DFT results

We ran r2SCAN meta-GGA on Ag1 Ga6 Sn1 (P4/mmm) and found that its D(E) averaged from about 0.4 eV below to about 0.4 eV above E<sub>F</sub> is 0.346 states/eV per atom.
When neutral interstitial H in As2 Bi1 La4 Sb1 (P2/m) (supercell size: 32 atoms) is calculated with MGGAC (remark: doubtful: the average over energy may be far from the value at the Fermi level itself, and can even change the other way), the D(E) averaged from about 0.4 eV below to about 0.4 eV above E<sub>F</sub> is 0.321 states/eV per atom.